DFT results

[r²SCAN+rVV10] HfF4(100) facet, ligand transfer F* + SiHCl(CH3)2 → H* + SiFCl(CH3)2, which hands H to a top Hf atom (originally bonded to 6 F), surface unit cell of 1.52 nm²: H-Hf separation at the saddle point (bond formed in the reaction) = 1.91 Å, Si-F separation at the saddle point (bond formed in the reaction) = 1.87 Å, Si-H separation at the saddle point (bond broken in the reaction) = 1.89 Å, F-Hf separation at the saddle point (bond broken in the reaction) = 2.05 Å, ω_imag at the TS, lower bound on its absolute value = 102 cm^-1